Within r²SCAN+D3(BJ)-ATM, a neutral missing oxygen atom (v(O)) (next to 2 Ce and 2 Th) in thorium cerium oxide Th2CeO6 (space group Immm) (36-atom host supercell) is found to have a net spin moment of the cell of 2 μB and a largest spin moment on one atom of 0.540 μB. Lanthanum on the strontium site (La(Sr)) in tetragonal SrC2 (space group I4/mmm) (sublattice concentration 1/8) was studied in rVV10 (remark: doubtful: the moment doesn't fit the electron count, so bands are partly filled on this k-mesh), where its net spin moment of the cell equals 0.555 μB and its largest spin moment on one atom equals 0.034 μB. Bi substituting for Ti in Ba2SnTiO6 (space group Fm-3m) (1 in 4) was studied in DFT (PBE) (remark: doubtful), where its net spin moment of the cell equals 0.926 μB and its largest spin moment on one atom equals 0.374 μB. Within DFT (PBE), Cl substituting for O (site 3 of 3) in Ta2O5 (space group Pmmn) (5% Cl) (remark: doubtful) is found to have a net spin moment of the cell of 0.000 μB and a largest spin moment on one atom of 0.000 μB.